First-principles data

Q: What does PBEsol+DMFT give for BiCoY6Sb (space group P-6, hexagonal) ((10-10)-plane biaxial strain: +2%)?
A: The long-time d-shell moment in the paramagnet (maximum over sites) is 0.231 Bohr magnetons, the max. d-shell μ_inst is 1.498 Bohr magnetons and the m*/m_band is 1.063.